formula & case & functional & remark & result \\
\hline
MoSi2 & (2 1 -1) surface, C11b structure, unreconstructed, vicinal to (110), third lowest-energy edge termination in PBEsol at midway chemical potentials, whose least coordinated atom is Mo with 5 neighbours, with 1 fewer Si atom per period than the crystal and its terraces would have & GGA-PBEsol & not checked against measurements & surface energy (chemical potentials midway between the pure elements' limits) 3.24 J/m2 \\
gaseous Nb(SH)2 & name: bis(sulfanyl)niobium & binary-encounter-Bethe (BEB) theory on Hartree-Fock orbitals with an ωB97M-V threshold & not checked against measurements; Hartree-Fock's electronic state may differ from DFT's & electron-impact ionization rate coefficient (Maxwellian electrons, kT = 2 eV) 7.8e-16 m³/s; electron-impact ionization rate coefficient (Maxwellian electrons, kT = 3 eV) 5.1e-15 m³/s; electron-impact ionization rate coefficient (Maxwellian electrons, kT = 5 eV) 2.7e-14 m³/s; electron-impact ionization rate coefficient (Maxwellian electrons, kT = 10 eV) 1.2e-13 m³/s \\